First-principles data

| Formula | Symmetry | Method | Surface energy [J/m2] |
|---|---|---|---|
| cubic Cr3Co2SiC(111) slab | #227 | DFT-r2SCAN | 2.43 |
| orthorhombic Mg3MoN4(110) slab | #42 | DFT-r2SCAN | 1.74 |